Simulation summary

Ru₃Rh₃Co₂ in #166, (11-20)-oriented surface, 4.0 Å film by GGA-PBEsol => WF 4.46 eV
ZrTaO₄ in #14, (001)-oriented surface, 5.3 Å film by LDA (remark: doubtful) => WF 4.65 eV
Pt₂Cu, slab cut parallel to the (0001) plane, about 13 Å thick, with Pd for the outermost Pt by HSE12 => WF 5.27 eV
CoPt2Ni in I4/mmm, (100) surface, 5.7 Å film by r²SCAN => WF 5.11 eV
TaPd₂, slab cut parallel to the (001) plane, about 12 Å thick, with Pt for the outermost Pd by GGA-PBEsol => WF 5.52 eV
AgCu in R-3m, (11-20) surface, 5.5 Å film by vdW-DF-cx => WF 4.12 eV
Co2NiAgAl4 in Cmmm, (100) surface, 6.0 Å film by HSE => WF 3.83 eV
TiIrCoAl in #99, (110)-oriented surface, 10.6 Å film by HSE03 => WF 4.62 eV
Ta5WC6 in C2/m, (110) surface, 8.9 Å film by optPBE-vdW => WF 4.13 eV
VO₂ in #63, (110)-oriented surface, 14.0 Å film by WC => WF 4.18 eV [experiment: VO2 (P21/c): work function 4.81 eV]
LaY5Al4 in P4/mmm, (101) surface, 10.5 Å film by HSE => WF 3.51 eV
CaPt₂AlGe in #129, (100)-oriented surface, 6.1 Å film by HSE => WF 3.99 eV
CaCoSi in #129, (100)-oriented surface, 17.4 Å film by r²SCAN => WF 3.38 eV
Ba₃Au₃Ag₂ in #63, (110)-oriented surface, 8.8 Å film by r²SCAN => WF 2.39 eV
Ni₅SnAs₂, slab cut parallel to the (001) plane, about 11 Å thick (on the ordered crystal's own axes) by r²SCAN => WF 5.04 eV
MoPAs in #36, (010)-oriented surface, 22.9 Å film by r²SCAN => WF 4.84 eV
Mg₄ScSe₅ in #139, (100)-oriented surface, 3.8 Å film by GGA-PBEsol => WF 3.33 eV
Hf₄Se in #122, (100)-oriented surface, 16.5 Å film by r²SCAN => WF 3.17 eV
RhSn₂, slab cut parallel to the (101) plane, about 11 Å thick by MS-PBEl => WF 4.32 eV
DyMoB4 in Pbam, (010) surface, 11.6 Å film by GGA-PBEsol => WF 4.21 eV
SrMgAgAl2 in Imm2, (010) surface, 9.0 Å film by BEEF-vdW => WF 3.52 eV
Cs₂BiF₆ in #164, (10-10)-oriented surface, 5.6 Å film by HSE => WF 5.16 eV
ScAlGe in #129, (100)-oriented surface, 7.7 Å film by BEEF-vdW => WF 3.96 eV
Mg₂Sc₂Pd in #139, (110)-oriented surface, 4.6 Å film by GGA-PBEsol => WF 3.34 eV
UFeSi in Pnma, (010) surface, 7.7 Å film by SOGGA => WF 4.17 eV
Fe₈Zn in #139, (110)-oriented surface, 11.9 Å film by r²SCAN => WF 4.77 eV
Ca₂Pd₃ in #64, (110)-oriented surface, 4.7 Å film by GGA-PBEsol => WF 3.70 eV
Co2PtNi in I4/mmm, (100) surface, 5.4 Å film by HSE (remark: doubtful: the cells may be in different spin or electronic states, so their differences needn't come from the stated change) => WF 4.48 eV
HfN in #194, (10-10)-oriented surface, 8.1 Å film by vdW-DF-cx => WF 3.23 eV [experiment: HfN (Fm-3m): work function 3.7 eV]
V₅Cr₃, slab cut parallel to the (110) plane, about 8 Å thick, with Fe for the outermost Cr by MS1 => WF 4.50 eV
SrCuPtGe₂ in #119, (100)-oriented surface, 12.9 Å film by r²SCAN => WF 3.74 eV
AlB2, (10-11) film, about 10 Å thick by GGA-PBEsol => WF 4.36 eV